We ran DFT (r2SCAN) on Cu diffusion along the symmetrical [1-10] tilt boundary (Σ = 3, (112) boundary plane) in face-centred cubic Al (remark: this method missed its lab check; may depend on the cell's width) and found that its activation energy in the easiest direction minus the bulk's is -0.58 eV and its activation energy in the easiest direction minus the bulk's, plus the segregation energy is -0.81 eV. When intergranular diffusion of oxygen along the Σ5(310)[001] symmetrical tilt boundary of bcc molybdenum is calculated with DFT (r2SCAN) (remark: this method missed its lab check; the saddle lies below the minimum in this method, so it's no true barrier), the activation energy in the easiest direction minus the bulk's is 0.90 eV and the activation energy in the easiest direction minus the bulk's, plus the segregation energy is -1.31 eV.